Zr4C3O (No. 65); r2SCAN; nearest neighbours (Zr–C): 2.29 Å; nearest neighbours (Zr–O): 2.36 Å